{"formula": "GeSi5N8", "sg": "Pm", "case": "-2.4% biaxial strain in the (010) plane", "xc": "DFT-LDA", "lattice constant a [angstrom]": 7.456, "b-axis lattice constant [angstrom]": 2.960, "unit-cell parameter c [angstrom]": 7.479, "density [g/cc]": 3.769, "mean distance to the closest neighbouring atom [angstrom]": 1.710, "minimum first-shell coordination distance d_min of N [angstrom]": 1.691}
{"formula": "CdMnTe2", "sg": "P4/mmm", "xc": "r²SCAN", "remark": "not the ground state; doubtful: it includes the strain energy of another functional's geometry", "relative total energy (Pmn21 phase taken as zero) [meV atom⁻¹]": 132.0}